V5Ru2 [C2/m] by PET-OMAD-S (machine-learned potential) → bulk modulus B 223 GPa
AlCoCu(1 0 0) slab [P2<sub>1</sub>/m], film thickness 11.5 Å by HSE06 → work function 4.46 eV
Ba<sub>3</sub>Ca<sub>2</sub>O<sub>12</sub>SrTc<sub>2</sub> [P-4] by r²SCAN → DOS near E<sub>F</sub> (about ±0.4 eV) 0.544 states/eV per atom, Ba<sub>2</sub>CaTcO<sub>6</sub>–Sr<sub>2</sub>CaTcO<sub>6</sub> mixing energy (I4/m endmembers as reference) 7.215 meV/atom
GeHfO<sub>4</sub> [P-42<sub>1</sub>m] by r²SCAN → formation energy from the elements -2.70 eV atom⁻¹
MnMoNiPt [Pmmm] by PBEsol+DMFT → maximum long-time d-shell magnetic moment in the paramagnetic phase 1.444 μ_B, max. instantaneous d moment 2.466 μ_B, quasiparticle mass enhancement 2.288
Ca<sub>3</sub>OSi [Pm-3m], point defect Ge<sub>Si</sub>, 1 out of 7 by SCAN+rVV10 → calculated energy gap between occupied and unoccupied states 0.160 eV
AlCu<sub>2</sub>Ti [Fm-3m], point defect Zn<sub>Ti</sub>, 1 out of 8 by SG4 → DOS near E<sub>F</sub> (about ±0.4 eV) 0.421 states/eV per atom
AuO<sub>2</sub>Rb<sub>5</sub>Te [P4/mmm] by PBEsol+D3(BJ) → volume 31.4 Å³ per atom
Au5Cu [Cmmm], (010) surface, 12.2 Å film by r²SCAN → surface energy γ 0.96 J m⁻²
As<sub>2</sub>BaPt<sub>2</sub> [I4/mmm], neutral point defect V<sub>Pt</sub>, 25-site supercell, all Δμ = 0 relative to the elemental phases by PET-MAD-S 1.6 (machine-learned potential) → energy of formation 1.29 eV
RbTlCdSe2 [C2/m, monoclinic], P at the Se position (3-fold site), 1 in 12 by PBEsol → substitution energy E<sub>sub</sub> 2.11 eV
CrKNa<sub>2</sub>O<sub>4</sub>(1 0 0) slab [I-42m], film thickness 11.5 Å by HSE06 (remark: doubtful: it includes the strain energy of another functional's geometry) → surface energy γ 0.43 J m⁻²
GePt<sub>4</sub>Si<sub>2</sub>SnZr<sub>4</sub> [Pm] by r²SCAN → volume 19.8 Å³ per atom
La<sub>2</sub>MgSn<sub>8</sub> [P4/mmm], neutral point defect V<sub>Sn</sub> (site 2 of 3), 33-atom simulation cell by r²SCAN → DOS near E<sub>F</sub> (about ±0.4 eV) 0.516 states/eV per atom
Ga3AlPAs3 [Pc], Sn substituting for Al, 1 in 4 by WC (remark: doubtful: it includes the strain energy of another functional's geometry) → substitution energy E<sub>sub</sub> 1.10 eV
Al<sub>6</sub>As<sub>6</sub>GaSb [Cm], neutral point defect As<sub>Al</sub> (site 2 of 6), 42-site supercell, all Δμ = 0 relative to the elemental phases by r²SCAN → energy of formation 2.46 eV